Simulation summary

## MoSi7C8 (P3m1)
HSE06 results
remark: doubtful: it includes the strain energy of another functional's geometry
formation energy from the elements: -0.15 eV per atom